Formula; Symmetry; Functional; L* value; a* value; CIELAB b*; Chroma C*
YNiSn2 intermetallic; Cmcm; r2SCAN; 76; 0.00; 3; 3
CuInZrTe2Se; Cmcm; r²SCAN+rVV10; 74; 2; 0.00; 2
BaAu4Bi2; I4/mmm; r²SCAN+rVV10; 78; 2; -1; 2
La3Pd2PtSn3 intermetallic; P-62m; r2SCAN; 77; 1; 1; 2
SrSbAs; P2_1/m; r²SCAN+rVV10; 65; 13; 1; 13
La2AuGaAl6 intermetallic; P4mm; r2SCAN; 81; 1; 2; 3
TaNb2Ge (tantalum niobium germanide); I-4; r2SCAN; 78; 1; 2; 2
Y6GeC2S3; C2/m; r2SCAN; 63; 0.00; 6; 6
Sc6C2AsSe3; C2/m; r2SCAN; 69; -2; 5; 5
CaMgZn4; F-43m; r2SCAN; 89; -3; -5; 6
Pd2Pt8Al intermetallic; Immm; r2SCAN; 88; 0.00; 5; 5
RhTe (rhodium telluride); P2_1/c; r2SCAN; 78; 1; 1; 2